rhombohedral AuPt2Pd [R-3m, no. 166]
functional: r²SCAN
shear modulus G: 53.2 GPa
Young's modulus (Y): 148 GPa
Poisson's ratio (μ): 0.39
density ρ: 18.3 g/cm3
bulk modulus of elasticity: 217 GPa
universal elastic anisotropy index: 1.1

tetragonal TcCePH [P4/nmm, no. 129]
functional: r²SCAN
Ce 5d projected DOS at the Fermi level (states/eV per Ce atom): 0.36
Ce 4f projected DOS at the Fermi level (states/eV per Ce atom): 1.44
Tc 4d projected DOS at the Fermi level (states/eV per Tc atom): 0.76
P 3p projected DOS at the Fermi level (states/eV per P atom): 0.095
H 1s projected DOS at the Fermi level (states/eV per H atom): 0.014

hexagonal IrO3 [P6_322, no. 182]
functional: r²SCAN
volume-normalised absorption cross-section of a small spherical particle in water over 400–700 nm: 26 μm²/μm³
volume-normalised absorption cross-section of a small spherical particle in water over 700–1350 nm: 6.9 μm²/μm³

Hf2Pd2Au [Cmcm]
functional: r²SCAN
C11: 247 GPa
C12: 124 GPa
C13: 118 GPa
C22: 276 GPa
C23: 102 GPa
C33: 259 GPa

orthorhombic Sn2RuCa [Cmcm, no. 63]
functional: r²SCAN
Ca 3d projected DOS at the Fermi level (states/eV per Ca atom): 0.27
Ru 4d projected DOS at the Fermi level (states/eV per Ru atom): 0.88
Sn 5s projected DOS at the Fermi level (states/eV per Sn atom): 0.033
Sn 5p projected DOS at the Fermi level (states/eV per Sn atom): 0.35

hexagonal PtYP [P6_3/mmc, no. 194]
functional: r²SCAN
Y 4d orbital occupancy per atom: 2.0
occupied Y 4d band center relative to the Fermi level: -3.28 eV
Pt 5d orbital occupancy per atom: 8.9
occupied Pt 5d band center relative to the Fermi level: -4.08 eV
P 3p orbital occupancy per atom: 3.8
occupied P 3p band center relative to the Fermi level: -4.22 eV

BaZn2Al6 [P4/mmm]
functional: r²SCAN
volume-normalised absorption cross-section of a small spherical particle in water over 400–700 nm: 6.4 μm²/μm³
volume-normalised absorption cross-section of a small spherical particle in water over 700–1350 nm: 2.1 μm²/μm³

tetragonal RhFeV4 [P4/mmm, no. 123]
functional: r²SCAN
volume-normalised absorption cross-section of a small spherical particle in water over 400–700 nm: 9.9 μm²/μm³
volume-normalised absorption cross-section of a small spherical particle in water over 700–1350 nm: 3.4 μm²/μm³

monoclinic Zn2P2S6 [C2/m, no. 12]
functional: r2SCAN+rVV10
effective mass of electrons: 0.35 m_0

PdGaSn3 [C2/m]
functional: r²SCAN
reflectivity (450 nm): 73 %
reflectivity (550 nm): 74 %
reflectivity (633 nm): 73 %
reflectivity (650 nm): 73 %

tetragonal MgCuSi4O10 [P4/ncc, no. 130]
functional: r²SCAN
E_f: -2.69 eV/atom

CaCu5-type Fe5Th
functional: r²SCAN
d(log moment)/d(log volume): 0.73
bulk modulus of elasticity: 127 GPa

Cu9GaAl2 [P4/mmm]
functional: r²SCAN
bulk modulus: 150 GPa

tetragonal Mg3Rb4F10 [I4/mmm, no. 139]
functional: r²SCAN
hole effective mass in the ab plane: 9.2 m_0

tetragonal In2Ti [P4/mmm, no. 123]
functional: r²SCAN
real part ε1 of the complex permittivity for 633 nm light: 5.6
imaginary part of the dielectric constant at a wavelength of 633 nm: 17

SmMgTl [P-62m]
functional: r²SCAN
average Bader volume of Sm: 22.7 Å3
average Bader volume of Mg: 9.1 Å3
average Bader volume of Tl: 47.1 Å3